Calculated properties

* Sc4Mn4PbSi3 [I4mm], spins alternating (110) planes: PBEsol volumetric mass density 5.897 g/cc, mean NN distance 2.471 Å
* HfZrV6N8 [Fmmm, orthorhombic]: r2SCAN volumetric mass density 7.447 g/cc, mean NN distance 2.058 Å, cell parameter a 6.050 Å, lattice parameter b 8.514 Å, c lattice constant 11.90 Å, avg. NN distance at the V site (6 neighbors) 2.113 Å
* C6H12Se2 [P-1, triclinic]: HSE06+D3 volumetric mass density 1.865 g/cc, mean NN distance 1.185 Å, cell parameter a 4.554 Å, lattice parameter b 9.721 Å, c lattice constant 10.91 Å, avg. 1NN shell distance (Se site) 1.861 Å
* Sc3Fe2Ru6Ni [R-3m, rhombohedral]: PBEsol volumetric mass density 8.444 g/cc, mean NN distance 2.579 Å, cell parameter a 5.038 Å, c lattice constant 24.47 Å, avg. NN distance at the Ru site (7 neighbors) 2.512 Å
* KP3O8 [C2/m, monoclinic]: r2SCAN volumetric mass density 2.952 g/cc, mean NN distance 1.636 Å, cell parameter a 7.619 Å, lattice parameter b 4.843 Å, c lattice constant 7.957 Å, lattice angle β of the conventional cell 94.83 degrees
* In8N3As4P [P3m1, trigonal]: r2SCAN volumetric mass density 5.839 g/cc, mean NN distance 2.371 Å, cell parameter a 3.996 Å, c lattice constant 26.55 Å, avg. NN distance at the P site (4 neighbors) 2.511 Å
* Hg2Al3GaTe8 [C2]: r2SCAN volumetric mass density 5.663 g/cc, mean NN distance 2.667 Å, cell parameter a 8.802 Å, lattice parameter b 11.90 Å, c lattice constant 8.807 Å, lattice angle β of the conventional cell 90.01 degrees
* IrCu [Pm-3m, cubic]: r2SCAN volumetric mass density 16.48 g/cc, mean NN distance 2.558 Å, cell parameter a 2.954 Å, avg. NN distance at the Cu site (8 neighbors) 2.558 Å